r2SCAN meta-GGA gives neutral interstitial hydrogen in Sr8ZnBi5 [I-4, #82] (28-atom cell) a largest shift of a host atom of 0.189 Å.
r2SCAN meta-GGA predicts that a neutral O interstitial in CrTiWN3 [P3m1] (24-atom cell) (remark: doubtful) has a largest shift of a host atom of 0.708 Å.
r2SCAN meta-GGA predicts that a neutral vacancy on the hafnium sublattice (16-fold site) in Hf4SiC2 [P2_1/m, #11] (28-atom cell) has a largest shift of a host atom of 0.197 Å.
r2SCAN meta-GGA gives a neutral vacancy on the vanadium sublattice (site 2 of 2) in V3GaN [Cmcm, #63] (30-atom cell) a largest shift of a host atom of 0.193 Å.
r2SCAN meta-GGA predicts that a neutral Xe interstitial in Sr2IrCu3Ga4 [P-4m2] (30-atom cell) has a largest shift of a host atom of 1.460 Å.
r2SCAN meta-GGA gives a neutral iodine self-interstitial in Rb2CoI4 [P2_1/m, #11] (28-atom cell) a largest shift of a host atom of 0.949 Å.
r2SCAN meta-GGA predicts that neutral interstitial boron in MgPt5Ag2 [C2/m, #12] (32-atom cell) has a largest shift of a host atom of 0.144 Å.
r2SCAN meta-GGA predicts that a neutral vacancy on the vanadium sublattice (site 1 of 3) in HfV3O8 [Cm, #8] (36-atom cell) has a largest shift of a host atom of 0.382 Å.
r2SCAN meta-GGA gives neutral interstitial nitrogen in NbZn2Al [P4/mmm, #123] (32-atom cell) a largest shift of a host atom of 0.136 Å.
r2SCAN meta-GGA predicts that a neutral vacancy on the oxygen sublattice (next to 1 Al) in Sr4MoAlO8 [Cmmm, #65] (28-atom cell) has a largest shift of a host atom of 0.301 Å.
r2SCAN meta-GGA predicts that a neutral silicon self-interstitial in Ge7Si5 [Pm, #6] (24-atom cell) has a largest shift of a host atom of 1.133 Å.
r2SCAN meta-GGA gives a neutral F interstitial in Cs2CoS2F [P-3m1] (24-atom cell) (remark: doubtful: the result may have an error that comes from the set-up or the analysis) a largest shift of a host atom of 2.203 Å.